Calculated properties

r2SCAN predicts that YNi4P2 (P42/mnm) has a net magnetization of 0.00 Bohr magnetons per atom.
r2SCAN+rVV10 gives SrCu2SiTe4 (I-42m) a net magnetization of 0.00 Bohr magnetons per atom.
rev-vdW-DF2 predicts that Ti3Nb3W2O16 (P-1) has a net magnetization of 0.00 Bohr magnetons per atom.
r2SCAN predicts that Al3S4 (Fd-3m) has a net magnetization of 0.00 Bohr magnetons per atom.
r2SCAN+rVV10 gives SiTe (R3m) a net magnetization of 0.00 Bohr magnetons per atom.
r2SCAN predicts that Mg3Hf2TiPt6 (I4/mmm) has a net magnetization of 0.00 Bohr magnetons per atom.
r2SCAN+D4 predicts that TaBS (R3m) has a net magnetization of 0.00 Bohr magnetons per atom.
r2SCAN gives CuIn2PS2 (I-4m2) a net magnetization of 0.00 Bohr magnetons per atom.
r2SCAN predicts that Ta10Ga5GeC2 (P1) has a net magnetization of 0.00 Bohr magnetons per atom.
r2SCAN predicts that HgSi32C32 (P-3m1) has a net magnetization of 0.00 Bohr magnetons per atom.
r2SCAN+rVV10 gives Al2SbAs (P-4m2) a net magnetization of 0.00 Bohr magnetons per atom.
r2SCAN predicts that SnSiO4 (Cmcm) has a net magnetization of 0.00 Bohr magnetons per atom.